Calculated properties

When TiOsTe [F-43m] is calculated with QSGW, the calculated VBM–CBM gap is 1.1 eV. We ran HSE06 hybrid DFT on Heusler ZrPd2Al [Fm-3m] (+3% biaxial strain in the (001) plane, other dimensions held) and found that its calculated VBM–CBM gap is 0.0 eV. In experiments on unstrained ZrPd2Al (Heusler, Fm-3m), the band gap is 0 eV (a metal, no gap). When BaNiRhP2 [I-4m2] is calculated with WC, the calculated VBM–CBM gap is 0.0 eV. When ZnZr [P4/nmm] is calculated with SCAN+rVV10, the calculated VBM–CBM gap is 0.0 eV.